Computed values

## sapphire (Al2O3), Va_O–Ca_Al pair, charge 0, spin 1/2, about C1 symmetry, nucleus: O with 4 Al at 1.91 to 1.97 Å, 4.22 Å from the atom with the most spin
r2SCAN on HSE06 geometries results
quadrupole coupling eQVzz/h of ¹⁷O: 2.83 MHz
net spin on the atom (in its Voronoi cell): 0.033 electrons

## monoclinic HfO2, Nb_Hf–In_Hf pair, charge -1, spin 1/2, about C1 symmetry, nucleus: O with 3 Hf at 2.15 to 2.26 Å and 1 Nb at 2.16 Å, 2.16 Å from the atom with the most spin
r2SCAN on HSE06 geometries results
quadrupole coupling eQVzz/h of ¹⁷O: -0.99 MHz
net spin on the atom (in its Voronoi cell): 0.037 electrons